Simulation summary

Compound & System & Theory & Remark & E_th (thermochemical, 0 K) [eV] \\
\hline
gas-phase dissociative ionization e⁻ + PGMEA → CH3OCH2CH(O)CH3⁺ (rearranged) + CH3CO + 2 e⁻ & parent molecule: 1-methoxy-2-propyl acetate & CCSD(T)//ωB97X-D3(BJ) & - & 10.00 \\
gas-phase ion-pair formation e⁻ + Ni(OH)(hfac) → Ni(OH)⁺ + hfac⁻ + e⁻ & hfac: hexafluoroacetylacetonato & r²SCAN-D4//ωB97X-D3(BJ) & not checked against measurements & 8.90 \\
gas-phase dissociative ionization e⁻ + InMe(NMe2)2 → InMe(NMe2) + NMe2⁺ (rearranged) + 2 e⁻ & - & PBE0-D3(BJ)//ωB97X-D3(BJ) & not checked against measurements & 8.20 \\
gas-phase dissociative electron attachment e⁻ + Mn(OH)(hfac) → Mn(OH)⁻ + hfac & hfac: hexafluoroacetylacetonato & B2GP-PLYP-D3(BJ)//ωB97X-D3(BJ) & not checked against measurements & 3.95 \\
gas-phase electron-impact dissociative ionization e + ZrCl3(OAc) → ZrCl3⁺ + OAc + 2e & - & CCSD(T)//ωB97X-D3(BJ) & not checked against measurements & 13.32 \\
gas-phase dissociative electron attachment e⁻ + ScCp2(SH) → ScCp2⁻ + SH & - & B2GP-PLYP-D3(BJ)//ωB97X-D3(BJ) & not checked against measurements; a ground state's spin is unsure & 4.07 \\
dissociative ionization of gaseous TaF5(AsH3) by electron impact to give TaF5 + AsH3⁺ + 2 e⁻ & - & CCSD(T)//ωB97X-D3(BJ) & not checked against measurements & 10.14 \\
gas-phase dissociative ionization e⁻ + Ti(NEt2)4 → Ti(NEt2)3 + NEt2⁺ (rearranged) + 2 e⁻ & - & PBE0-D3(BJ)//ωB97X-D3(BJ) & not checked against measurements & 8.33 \\
dissociation of an isolated BH2(NiPr2) molecule into BH(NiPr2) and H⁻ upon capture of a free electron & - & r²SCAN-D4//ωB97X-D3(BJ) & not checked against measurements & 3.59 \\
the gas-phase dissociative electron attachment e⁻ + Co(CO)2(NO)(SMe2) → Co(CO)(NO)(SMe2)⁻ + CO & - & B2GP-PLYP-D3(BJ)//ωB97X-D3(BJ) & not checked against measurements & 0.98 \\
gas-phase ion-pair formation e⁻ + AsMe2(OiPr) → AsMe2⁻ + OiPr⁺ (rearranged) + e⁻ & - & ωB97M-V//ωB97X-D3(BJ) & not checked against measurements & 8.03 \\
gas-phase dissociative ionization e⁻ + Al(OH)(Me-amd)2 → Al(Me-amd)2 + OH⁺ + 2 e⁻ & Me-amd: N,N'-dimethylacetamidinato & B2GP-PLYP-D3(BJ)//ωB97X-D3(BJ) & not checked against measurements & 18.60 \\